First-principles data

Q: What does optB88-vdW//rev-vdW-DF2 give for N2H4 adsorbed on Ru(0001) precovered with 3.1 Me-amd per nm² (1.59 nm² cell, Me-amd: N,N'-dimethylacetamidinate) (remark: the same calculation in rev-vdW-DF2 missed its lab check on clean surfaces)?
A: The ΔE_ads (negative for stable adsorption) is -0.72 eV.

Q: What does DFT (r2SCAN) give for an O atom (bonded to 3 In and 1 Zn; 3.25 Å from the defect) at interstitial H (charge +1; as a hydroxyl; nearest metals Zn at 2.4 Å, In at 2.6 Å, In at 2.7 Å, In at 2.7 Å and Zn at 3.0 Å) in a-InZnO (In:Zn = 2:1) (remark: such values missed their lab check; a learned potential made the glass; includes a lasting rearrangement of the glass)?
A: The ¹⁷O quadrupole coupling C_Q (eQV_zz/h) is 1.72 MHz and the electric field gradient asymmetry parameter is 0.71.

Q: What does DFT-PBEsol give for randomly placed Cl atoms on Mo sites in Mo [Im-3m] (12.0 per 100 lattice sites) (remark: many defects may have changed form on relaxing)?
A: The calculated density is 9.60 g/cc and the ΔV/V0 vs. the defect-free crystal with equal site count (uncertainty ≥ 0.5 percentage points) is 0.8 %.

Q: What does hybrid DFT (HSE06) give for a Br-on-O substitution in monoclinic hafnium oxide [P21/c] (charge +2, spin 1/2, on the O site with 3 Hf at a mean 2.08 Å, about C1 symmetry, nucleus: O with 3 Hf at 2.09 to 2.16 Å, 4.42 Å from the atom with the most spin) (remark: this charge is never the stable one)?
A: The net p-electron spin within the atom's projector augmented-wave sphere is 0.020 electrons.

Task: estimate the DFT (r2SCAN) result for one impact of a neutral 25 eV Ar atom on α-cristobalite SiO2(101) slab bearing 4.9 fluorine atoms per square nanometer (normal incidence aimed 0.67 Å from F and 1.21 Å from Si, these being 0.9 Å above and 0.6 Å below the top respectively, slab at 0 K, at F_max on the projectile) (remark: not checked against measurements; one trajectory, not a mean).
Answer: E_pot relative to the resting slab plus the isolated projectile 8.96 eV

Q: What does RPBE ΔSCF on r²SCAN+rVV10 geometries give for an O atom (in C5H13O2Si; bonded to C and Si, and to W of the surface; one of 2 alike) of reacted Si(nPr)(OMe)3 (split into C5H13O2Si (on W) and CH3O (on W)) on uncovered (110) face of tungsten (adsorbed at an areal density of 0.67/nm²) (remark: not checked against measurements; other products may be lower)?
A: The core-level O 1s binding-energy shift (relative to O bonded to C and Si in gaseous Si(nPr)(OMe)3, after adding the adsorbate-free surface's work function) is -0.57 eV.

Task: estimate the DFT (r2SCAN) result for Al on Ga's site in wurtzite GaN [P63mc] (charge 0, C3v symmetry, local vibrational mode: the 2nd highest of 2, in a phonon gap).
Answer: fractional contribution of the defect's aluminum atom to the kinetic energy of the mode 0.48, modal KE fraction (N neighbour, 1.90 Å from defect Al) 0.08, mode kinetic energy fraction on the larger contributor of 2 nearby Ga atoms 0.07, mode kinetic energy fraction on the smaller contributor of 2 nearby Ga atoms 0.07, modal KE fraction (N neighbour, 1.89 Å from defect Al) 0.02 and angle of the mode eigenvector to the crystallographic c axis at the defect's aluminum atom 3 degrees

Q: What does DFT (r2SCAN) give for an O atom (bonded to 2 In and 2 Zn; 2.66 Å from the defect) at interstitial H (charge -1; as H on metal; nearest metals In at 1.9 Å, In at 2.0 Å, In at 2.9 Å, Zn at 3.1 Å and Zn at 3.4 Å) in a-InZnO (In:Zn = 5:1) (remark: not checked against measurements; a learned potential made the glass; usually not the lowest form at this charge; without the cell's charged background, about 0.2 eV higher per unit of positive charge; with the core hole its sign may differ)?
A: The initial-state oxygen 1s core-electron binding energy minus its mean value in the film without defects is 0.37 eV and the O 1s binding energy shift without final-state effects, relative to the same atom in the absence of the defect is -0.23 eV.

Q: What does DFT (r2SCAN) give for ZrN [Fm-3m] (under a constant hydrostatic tension of 2 GPa, in tension along [111], other stresses relaxed, stress and strain counted from the hydrostatic state) (remark: past the first instability in r2SCAN)?
A: The interatomic distance of the most elongated Zr-N neighbor pair at 35% strain in tension is 2.542 Å, the interatomic distance of the most elongated Zr-N neighbor pair at 37.5% strain in tension is 2.567 Å, the interatomic distance of the most elongated Zr-N neighbor pair at 40% strain in tension is 2.592 Å, the interatomic distance of the most elongated Zr-N neighbor pair at 42.5% strain in tension is 2.615 Å, the interatomic distance of the most elongated Zr-N neighbor pair at 45% strain in tension is 2.639 Å and the interatomic distance of the most elongated Zr-N neighbor pair at 47.5% strain in tension is 2.661 Å.

Q: What does r²SCAN+rVV10 give for Cl at an interstitial site in rocksalt lead selenide (remark: the guest may have taken a host atom's site)?
A: The Q_Bader(Cl), q = +1 is -0.69 e.

Task: estimate the rev-vdW-DF2 result for silver replacing one titanium atom 2.8 Å below the C54 TiSi2(131) surface terminated by silicon and titanium (axis convention a < b < c).
Answer: Δz of Ag from the topmost clean-surface atoms (positive outward) -2.92 Å, off-site displacement of Ag 0.10 Å, Ag–Si nearest-neighbour distance 2.60 Å, partial charge on Ag from Bader analysis -0.35 e and maximum host-atom displacement Δr_max 0.47 Å

Task: estimate the HSE06 on r²SCAN geometries result for an O atom (bonded to 2 In and 2 Ga; 2.71 Å from the defect) at interstitial H (charge -1; as H on metal; nearest metals Zn at 1.6 Å, Ga at 1.8 Å, Ga at 2.6 Å, Ga at 3.2 Å and In at 3.2 Å) in amorphous In-Ga-Zn-O (In:Ga:Zn = 1:2:1) (remark: such values missed their lab check; a learned potential made the glass; usually not the lowest form at this charge; includes a lasting rearrangement of the glass; the sign means little, as η is near 1).
Answer: ¹⁷O quadrupole coupling C_Q (eQV_zz/h) -3.95 MHz

Task: estimate the LAK on r²SCAN geometries result for an In atom (bonded to 6 O at 2.06 to 2.51 Å) in amorphous In2O3 (a-In2O3) (non-defective cell, melt-quench realization 6) (remark: such values missed their lab check, which had only other elements; a learned potential made the glass; the sign means little, as η is near 1).
Answer: C_Q(¹¹⁵In) -237 MHz

Q: What does DFT (r2SCAN) give for an O atom (bonded to 3 Zn; 3.89 Å from the defect) at interstitial H (charge -1; as H on metal; nearest metals Zn at 1.6 Å, Zn at 1.7 Å, Zn at 2.0 Å, Zn at 2.7 Å and Zn at 3.4 Å) in a-GaZnO (Ga:Zn = 1:2) (remark: such values missed their lab check; a learned potential made the glass; usually not the lowest form at this charge; the sign means little, as η is near 1)?
A: The ¹⁷O quadrupole coupling C_Q (eQV_zz/h) is 3.99 MHz and the electric field gradient asymmetry parameter is 0.92.

Q: What does hybrid DFT (HSE06) give for In at a substitutional site complexed with Te at a substitutional site in silicon (charge 0, spin 1/2, about C3v symmetry, nucleus: Si with 4 Si at 2.36 Å, 4.27 Å from the atom with the most spin, mean of 3 alike) (remark: the cell is far too small for this state)?
A: The N↑ − N↓ in the atom's Voronoi cell is 0.003 electrons and the s-projected spin magnetization within the atom's PAW sphere is 0.001 electrons.

Q: What does DFT (r2SCAN) give for an O atom (bonded to 3 Ga; 2.86 Å from the defect) at interstitial H (charge +1; as a hydroxyl; nearest metals Ga at 2.5 Å, Ga at 2.5 Å, In at 2.8 Å, In at 2.8 Å and Ga at 3.2 Å) in amorphous InGaZnO4 (a-InGaZnO4) (remark: not checked against measurements; a learned potential made the glass; includes a lasting rearrangement of the glass; without the cell's charged background, about 0.2 eV higher per unit of positive charge; with the core hole its sign may differ)?
A: The initial-state oxygen 1s core-electron binding energy minus its mean value in the film without defects is 0.69 eV and the O 1s binding energy shift without final-state effects, relative to the same atom in the absence of the defect is 0.64 eV.